Calculations on an O atom (bonded to 2 In, 1 Ga and 1 Zn; 2.75 Å from the defect) at an O vacancy holding two H (charge 0; as one H on metal and a hydroxyl; the missing O was bonded to 3 In; nearest metals In at 2.0 Å, In at 2.1 Å, In at 2.3 Å, Zn at 3.0 Å and Zn at 3.2 Å) in amorphous-phase InGaZnO4 with LAK on r2SCAN geometries (remark: such values missed their lab check; a learned potential made the glass; it may ionize in a larger cell; includes a lasting rearrangement of the glass) yield a ¹⁷O NMR quadrupolar coupling parameter C_Q of 1.65 MHz.